First-principles data

r2SCAN run on orthorhombic Nb2WPd in Cmmm finished: Fermi-level DOS including spin-orbit effects = 0.55 per eV per atom
r2SCAN run on hexagonal ScPtGe in P-62m finished: Fermi-level DOS including spin-orbit effects = 0.26 per eV per atom
r2SCAN run on orthorhombic Ti6Nb5Au in Immm finished: Fermi-level DOS including spin-orbit effects = 1.38 per eV per atom
r2SCAN run on Ni6PtCu2 in C2/m finished: Fermi-level DOS including spin-orbit effects = 1.00 per eV per atom, cohesion energy calculated with SO coupling = 4.48 eV per atom
r2SCAN run on orthorhombic Pd6PtCu5 in Cmmm finished: Fermi-level DOS including spin-orbit effects = 0.73 per eV per atom
r2SCAN run on orthorhombic HfNb in Imma finished: Fermi-level DOS including spin-orbit effects = 1.35 per eV per atom, cohesion energy calculated with SO coupling = 6.14 eV per atom
r2SCAN run on rhombohedral Pt4Cu3 in R3 finished: Fermi-level DOS including spin-orbit effects = 0.77 per eV per atom, cohesion energy calculated with SO coupling = 4.74 eV per atom
r2SCAN run on tetragonal Ca2Pt3GaGe4 in P-4m2 finished: Fermi-level DOS including spin-orbit effects = 0.38 per eV per atom
r2SCAN run on rhombohedral MgAu6Zn8 in R-3 finished: Fermi-level DOS including spin-orbit effects = 0.34 per eV per atom
r2SCAN run on hexagonal YScAu in P-62m finished: Fermi-level DOS including spin-orbit effects = 0.57 per eV per atom
r2SCAN run on tetragonal MgTl2Pb in P4/nmm finished: Fermi-level DOS including spin-orbit effects = 0.31 per eV per atom
r2SCAN run on monoclinic Ac3Pt4Si2 in C2/m finished: Fermi-level DOS including spin-orbit effects = 0.51 per eV per atom